DFT results

* elementary step CH3CH2OH* → CH2CH2OH* + H* on Cl-covered Ir(111) with 7.8 preadsorbed Cl atoms per nm², 1.03 nm² of surface per periodic cell: r²SCAN+rVV10//rev-vdW-DF2 (remark: not checked against measurements; the layer rearranges into a higher form than its reference, and a lower one may exist; the search may have missed a lower arrangement of the layer) reaction energy for separately adsorbed reactants and products 1.00 eV
* surface dissociation step RuH(PF3)3* + * → Ru(PF3)3* + H* on Al/Ru-terminated RuAl(110): rev-vdW-DF2 (remark: this method puts whole depositions too far uphill) reaction energy for separately adsorbed reactants and products -0.22 eV